Q: What does r2SCAN meta-GGA give for Mn-substituted InGaZnO4 (R3m, 11.1% of the Zn sublattice, 1.4×10²¹ cm⁻³) (layered Ga/Zn ordering, periodically repeated neutral impurities, r2SCAN lattice of the pure host crystal, spin-orbit coupling not included) (remark: not checked against measurements)?
A: The change in CBM energy due to doping, with the host atom cores as reference is 0.041 eV, the spectral weight P_Km(k) of the conduction band edge state is 84 %, the projection of the CBM state onto Mn is 7.1 % and the E_c(minority spin) − E_c(majority spin) is 0.015 eV.

Task: estimate the r2SCAN meta-GGA result for 4H-SiC:Be (P63mc, [Be] = 1.3×10²¹ cm⁻³, 2.78% of C sites) (dopants: neutral and periodic, site: quasi-cubic, neighbors: 4 Si, lattice: undoped r2SCAN, site symmetry: 3m, SOC: off) (remark: not checked against measurements; another form is close in energy, and other methods may prefer it).
Answer: change in CBM energy due to doping, with the host atom cores as reference 0.133 eV, spectral weight P_Km(k) of the conduction band edge state 94 %, projection of the CBM state onto Be 0.9 % and E_c(minority spin) − E_c(majority spin) 0.051 eV

Q: What does r2SCAN meta-GGA give for GaN (hexagonal, P63mc) with 2.78% Hg occupancy on the Ga site (1.2×10²¹ cm⁻³) (periodic dopants in charge state q = 0, undoped lattice parameters from r2SCAN, w/o SOC) (remark: not checked against measurements; its carriers are neither clearly free nor bound)?
A: The change in CBM energy due to doping, with the host atom cores as reference is -0.030 eV, the spectral weight P_Km(k) of the conduction band edge state is 99 %, the projection of the CBM state onto Hg is 2.4 % and the E_c(minority spin) − E_c(majority spin) is 0.032 eV.

Task: estimate the LAK on r2SCAN+rVV10 geometries result for S-site-doped 2H-MoS2 (P63/mmc) with an atomic ratio Si/(S + Si) of 2.08% (7.7×10²⁰ cm⁻³) (bulk layered compound, periodic impurities in the neutral charge state, lattice vectors from r2SCAN+rVV10 before doping, SOC off) (remark: not checked against measurements).
Answer: change in CBM energy due to doping, with the host atom cores as reference 0.015 eV, spectral weight P_Km(k) of the conduction band edge state 95 % and projection of the CBM state onto Si 0.1 %

Q: What does TASK on r2SCAN geometries give for SiGe (F-43m) with Cd on 1.56% of the Ge sites (3.7×10²⁰ cm⁻³) (ordered alloy, periodic array of neutral dopants, at the undoped r2SCAN lattice, no spin-orbit coupling) (remark: not checked against measurements; its carriers are neither clearly free nor bound)?
A: The change in CBM energy due to doping, with the host atom cores as reference is 0.040 eV, the spectral weight P_Km(k) of the conduction band edge state is 98 %, the projection of the CBM state onto Cd is 0.5 % and the E_c(minority spin) − E_c(majority spin) is 0.002 eV.

Q: What does HSE06 on r2SCAN geometries give for Si:Zn (Fd-3m, [Zn] = 7.7×10²⁰ cm⁻³, 1.56% of Si sites) (periodic dopants in charge state q = 0, undoped lattice parameters from r2SCAN, w/o SOC) (remark: not checked against measurements; its carriers are neither clearly free nor bound)?
A: The change in CBM energy due to doping, with the host atom cores as reference is 0.077 eV, the spectral weight P_Km(k) of the conduction band edge state is 98 % and the projection of the CBM state onto Zn is 1.1 %.

Task: estimate the r2SCAN meta-GGA result for SiGe (F-43m) with O on 6.25% of the Ge sites (1.5×10²¹ cm⁻³) (ordered alloy, periodic array of neutral dopants, at the undoped r2SCAN lattice, site symmetry mm2, no spin-orbit coupling) (remark: not checked against measurements; the host is distorted throughout the cell; its carriers are neither clearly free nor bound).
Answer: change in CBM energy due to doping, with the host atom cores as reference -0.042 eV, spectral weight P_Km(k) of the conduction band edge state 83 % and projection of the CBM state onto O 3.2 %

Task: estimate the HSE06 on r2SCAN geometries result for cubic BN (F-43m) doped with Zn on 1.56% of the B sites (1.3×10²¹ cm⁻³) (periodically repeated neutral dopants, lattice constants fixed at the undoped r2SCAN values, no SOC) (remark: not checked against measurements; its carriers are neither clearly free nor bound).
Answer: change in CBM energy due to doping, with the host atom cores as reference 0.056 eV, spectral weight P_Km(k) of the conduction band edge state 98 % and projection of the CBM state onto Zn 2.1 %